First-principles data

PBEsol ΔSCF on r²SCAN+rVV10 geometries gives a surface Zn atom (bonded to 3 O, and to O of the adsorbate; level with the adsorbate-free surface's top heavy atom; one of 4 alike) beside the adsorbed product of the step Ti(OiPr)4 → Ti(OiPr)3* + OiPr* on pristine (10-10)-oriented slab of wurtzite-phase ZnO (0.75 nm⁻² coverage) (remark: its lab check passed, but had no case like this; the product may have lower forms) a Zn 2p3/2 binding energy shift relative to the substrate peak of 0.16 eV.